| Compound | Symmetry | Case | Functional | Remark | Result | measured |
|---|---|---|---|---|---|---|
| (11-20) Mg4CdS5 surface | No. 160 | 4.1 Å slab | PBE | - | theoretical minimum direct energy gap 3.154 eV | - |
| (10-10) Al2Cu surface | No. 164 | 7.4 Å slab | r2SCAN | doubtful: it includes the strain energy of another functional's geometry | surface energy per unit area 1.1 J/m2 | - |
| strontiofluorite (strontium difluoride) | - | (311)-oriented surface, 8.8 Å slab | PET-MAD-S 1.6 (machine-learned potential) | - | surface energy per unit area 1.1 J/m2 | SrF2 (fluorite, Fm-3m): surface energy = 0.356 J/m² (controlled cleavage) |
| cobalt disilicide (CoSi2) | - | (111)-cut slab, roughly 12 Å in thickness, outermost Si sites occupied by Ti | PBE | - | work function 3.0 eV | - |
| ScIn2GaO6 | R3 | Pb substituting for Ga, 1 in 4 | PBE0 | doubtful | total magnetic moment per cell 1 μB | - |
| Ga5InN6 | R3 | Zn substituting for Ga (site 2 of 3), 10% Zn | r2SCAN | - | a 5.620 Å; length of lattice vector c 15.93 Å; average distance from the dopant site to its 4 nearest neighbors 2.011 Å; ΔV_atom/V_atom 0.301 % | - |
| γ-lithium aluminium oxide | - | neutral Li-site vacancy (VLi), 32-site supercell, all Δμ = 0 relative to the elemental phases | r2SCAN | - | defect formation enthalpy ΔHf 5.7 eV | - |
| (001) Ir3Pt surface | No. 59 | 10.9 Å slab | MACE-MPA-0 (machine-learned potential) | - | surface energy per unit area 3.0 J/m2 | - |
| Sc2B2S5O | C2 | - | PBE | - | longitudinal sound speed in the polycrystalline material 6.380 km s⁻¹; polycrystalline transverse sound velocity 3.275 km s⁻¹; elastic Debye temperature θD 419.7 K | - |
| TiCrN2 | P4/mmm | - | PBE | - | DOS within ~0.4 eV of EF 0.422 states/eV per atom; spin polarization ratio near the Fermi energy 3.95 %; maximum site-projected spin moment 2.141 μB | - |
| S-phase MgCuAl2 | - | - | PBEsol | - | DOS within ~0.2 eV of EF 0.276 states/eV per atom | - |
| nickelous bromide (NiBr2) | No. 166 | - | PBE+D3(BJ) | - | heat of formation -0.6 eV atom⁻¹ | formation enthalpy = -212 kJ/mol (298 K) |
| orthorhombic nickel monogermanide | No. 62 | - | r2SCAN | - | DOS within ~0.2 eV of EF 0.276 states/eV per atom | - |
| zinc-blende SiGe | - | - | GFN1-xTB (tight binding) | - | average volume per atom 23 Å³/atom | - |
| HfTi3O8 | No. 21 | - | PBE | doubtful: it includes the strain energy of another functional's geometry | enthalpy of mixing ΔH_mix from the I41/amd end members TiO2 and HfO2 11.06 meV atom⁻¹ | - |
| TaC | F-43m | - | LDA | - | a 4.772 Å; calculated density 11.79 g/cm^3; mean nearest-neighbor separation 2.066 Å; shortest interatomic distance 2.066 Å | TaC (NaCl type, Fm-3m): density = 14.5 g/cm³ (X-ray density) |
| TiRuGe | No. 129 | - | PBEsol | - | heat of formation -0.6 eV atom⁻¹ | - |
| aluminium nitride (AlN) | No. 216 | Ge at the Al position (GeAl), 1 out of 27 | PBE | - | a 4.409 Å; average distance from the dopant site to its 4 nearest neighbors 1.903 Å; ΔV_atom/V_atom 0.219 % | - |
| KSbO2 | No. 15 | - | PBE+D3(BJ) | - | theoretical E_gap 1.8 eV | - |
| alpha-PbF2 | Pnma | (001) surface, 3.9 Å film | HSE06@PBE | - | theoretical minimum direct energy gap 5.784 eV | bulk PbF2 (CaF2 type, Fm-3m): band gap = 5.0 eV (approximate) |
| Hf3Ge2 | P4/mbm | neutral B interstitial, 30-atom cell, Hf-rich | PBE | - | defect formation enthalpy ΔHf -0.1 eV | - |
| In3PAs2 | No. 25 | - | r2SCAN+D3(BJ) | - | average volume per atom 27 Å³/atom | - |
| titanium(II) selenide (TiSe) | No. 62 | (010)-oriented surface, 3.4 Å slab | PBE | - | work function 4.0 eV | - |
| InBNAs | No. 160 | - | PBEsol | - | heat of formation -0.1 eV atom⁻¹ | - |